First-principles data

Pd3Pt2Ag3 (space group #71) by r²SCAN -> plasma frequency ω_p 5.27 eV, root mean square (RMS) electron velocity on the Fermi surface 5.11 ×10⁵ m/s, resistivity–mean free path product (ρλ) 10.6 ×10⁻¹⁶ Ω m², minimum plasma frequency 4.61 eV, largest principal value of ω_p 5.65 eV, ρλ along the most favorable axis 9.05 ×10⁻¹⁶ Ω m²
C12H10Br2Se2 (space group #4) by r2SCAN+rVV10 -> volume 12.6 A^3/atom